First-principles data

1. Ag1 Al3 Ti1 in No. 160, neutral Al-site vacancy (next to 3 Ag and 9 Al), pure-element reservoirs, 35-atom supercell: r²SCAN defect formation energy 1.1 eV
2. Ag1 Cd3 P1 S6 in No. 9: TM calculated widest gap near the Fermi level 1.620 eV, calculated gap between filled and empty levels 1.620 eV
3. (110)-oriented Ag1 In1 Zr2 surface in No. 123, thickness t = 8.8 Å: r²SCAN+rVV10 (remark: doubtful) density of states within about 0.2 eV of the Fermi level 1.085 states/eV per atom
4. CdI2 in R-3m, sheet, 4 layers: r²SCAN+D3(BJ) cleavage energy 0.2 J/m2
5. C1 Si8 Sn1 in No. 1, neutral interstitial Sn, 30-site supercell: SOGGA calculated gap between filled and empty levels 0.000 eV
6. (0001)-oriented Ge2 Mo1 surface in No. 180, thickness t = 13.5 Å: HSE06 work function 4.1 eV
7. forsterite (Mg2SiO4) in Pnma: HSE06 calculated band gap 6.7 eV; vs observed: optical gap 7.5 eV (forsterite, single crystal, onset of absorption, possibly excitonic, band gap may be higher, optical transmission)
8. (112̄0)-oriented O6 Sr1 Ta2 surface in No. 162, thickness t = 10.6 Å: r²SCAN calculated smallest direct gap 4.715 eV; vs observed: bulk O6 Sr1 Ta2 (orthorhombic, Pnma): band gap 4.4 eV
9. RuCo5Al6 in Cmmm, Ni substituting for Co (site 3 of 3), 5% Ni: r²SCAN lattice constant a 4.034 Å, lattice constant b 12.11 Å, lattice constant c 5.723 Å, mean distance from the doped site to its 14 nearest neighbours 2.645 Å, change in volume per atom 0.121 %
10. (010)-oriented Al2 Ba1 Mg1 Si1 surface in No. 44, thickness t = 9.2 Å: r²SCAN surface energy 0.9 J/m2
11. Cu4 Pt7 in No. 2: GGA-PBEsol density of states within about 0.4 eV of the Fermi level 0.887 states/eV per atom, shear modulus (Hill average) 73.86 GPa, Young's modulus (Hill average) 201.2 GPa, Poisson's ratio (Hill average) 0.362, longitudinal speed of sound in a polycrystal 4.394 km/s, transverse speed of sound in a polycrystal 2.045 km/s
12. chalcopyrite CdGeAs₂ in No. 122, Lu substituting for Cd, site fraction 1/8: HSE06 (remark: doubtful: it includes the strain energy of another functional's geometry) substitution energy -0.5 eV
13. InAl3AsSb3 in Cm, (010) surface, 8.7 Å film: HSE06 calculated smallest direct gap 1.783 eV
14. Ba5 Co5 O14 in No. 164, Hf substituting for Ba (6-fold site), site fraction 1/5: r²SCAN+rVV10 net spin moment of the cell 9 μB, largest spin moment on one atom 2.742 μB
15. Mg2Zn3Se4Te in R3m: SevenNet-l3i5 (machine-learned potential) (remark: without LO-TO splitting) top optical phonon 297 cm-1
16. (100)-oriented Pb4 Se5 Sn1 surface in No. 12, thickness t = 6.2 Å: GGA-PBEsol electron affinity 4.0 eV